Calculated properties

r²SCAN+rVV10 run on SiO₂ (amorphous, surface OH: 4.1 nm⁻²), loss peak (mostly the symmetric C-H stretch of CH3 bonded to O) in the infrared difference spectrum (after less before, reacting groups only, field normal to the surface, 20 cm-1 line width) of the step O-H* + O-Hf(OMe)3* → (O)2Hf(OMe)2* + MeOH (earlier: Hf(OMe)4 monomer binds at O-H and loses OMe as MeOH), simulation cell of 1.5 nm² (remark: not checked against measurements; one small patch, and a learned potential made the glass; the product may have lower forms) finished: infrared intensity lost (per cell, as that of one line of the same height) = 94 km/mol